TM gives monoclinic Al2S3 (C2/m, #12) (remark: doubtful: it includes the strain energy of another functional's geometry) a ΔE_f of -1.11 eV/atom. When Al2S3 (P61) is measured, the formation enthalpy is -724 kJ/mol (single crystal, 298 K).
MACE-MPA-0 (machine-learned potential) gives TiTaNi2AlSi3 (Pmm2) a ΔE_f of -0.41 eV/atom.
optB88-vdW predicts that Hf3CoGe2 (Pnma) (remark: doubtful: it includes the strain energy of another functional's geometry) has a ΔE_f of -0.58 eV/atom.
optB86b-vdW gives PbZrO3 (Pbam) (remark: doubtful: it includes the strain energy of another functional's geometry) a ΔE_f of -2.72 eV/atom.
r²SCAN+rVV10 gives Ba6NiCu (P-31c) a ΔE_f of 0.06 eV/atom.
r²SCAN+D3(BJ)-ATM gives ZrPt4S5Se5 (Cm) a ΔE_f of -0.72 eV/atom.
r2SCAN meta-GGA predicts that triclinic Zr6RuS (P-1, #2) has a ΔE_f of -0.53 eV/atom.
HSE06 hybrid DFT gives cubic TaMnCo2 (Fm-3m, #225) (remark: doubtful: it includes the strain energy of another functional's geometry) a ΔE_f of -0.34 eV/atom.
DFT (PBEsol) gives monoclinic TaW5 (C2/m, #12) a ΔE_f of -0.07 eV/atom.
r2SCAN meta-GGA gives orthorhombic MgTa2S4 (Pnnm, #58) a ΔE_f of -1.38 eV/atom.
HSE06 hybrid DFT predicts that monoclinic Hf3Se4 (C2/m, #12) (remark: doubtful: it includes the strain energy of another functional's geometry) has a ΔE_f of -1.32 eV/atom.
optB88-vdW predicts that a sheet of Hf3Ti2S5Se5 (Cm) (1 layer) (remark: doubtful: it includes the strain energy of another functional's geometry) has a ΔE_f of -1.45 eV/atom.
MACE-MPA-0 (machine-learned potential) predicts that orthorhombic Ti3Ru4Al (Pmmm, #47) has a ΔE_f of -0.79 eV/atom.
r2SCAN meta-GGA gives monoclinic ordered HfTe1.5Se2.5 (Pm, #6) a ΔE_f of -0.75 eV/atom.
DFT (PBEsol) gives InGaSb2 (Pmn21) a ΔE_f of -0.09 eV/atom.
r²SCAN-L gives tetragonal Hf4Ni3P8 (P-4m2, #115) (remark: doubtful: it includes the strain energy of another functional's geometry) a ΔE_f of -0.89 eV/atom.